Computed values

- Ru₂IrNi (P2/m, no. 10): DFT (PBEsol) a-axis lattice constant 4.517 Å, lattice constant b 2.654 Å, lattice constant c 4.563 Å, density 14.55 g cm⁻³, ⟨d_NN⟩ 2.619 Å, conventional-cell β 109.1 degrees